DFT results

Formula  Space group  Theory  V/N [Å^3/atom]
AsGaInSb  Pmm2  MACE-MPA-0 (machine-learned potential)  29.8